DFT results

| crystal | method | remark | result |
|---|---|---|---|
| amorphous La63Si28Hf9 oxide | r2SCAN with HSE06's shift | a learned potential made the glass | calculated E$_{g}$ (Tauc) 5.563 eV; n at 633 nm 1.918 |
| amorphous Ta70Si30 oxide | r2SCAN with HSE06's shift | a learned potential made the glass | calculated E$_{g}$ (Tauc) 4.929 eV; n at 633 nm 1.929 |
| Al$_{0.64}$Hf$_{0.36}$ON$_{0.45}$ glass | r2SCAN with HSE06's shift | a learned potential made the glass | calculated E$_{g}$ (Tauc) 4.192 eV; n at 633 nm 2.030 |
| Ge$_{29}$Te$_{71}$ glass (at.%) | r2SCAN with HSE06's shift | a learned potential made the glass; this method failed a lab check: Tauc gap, between like materials | calculated E$_{g}$ (Tauc) 0.508 eV |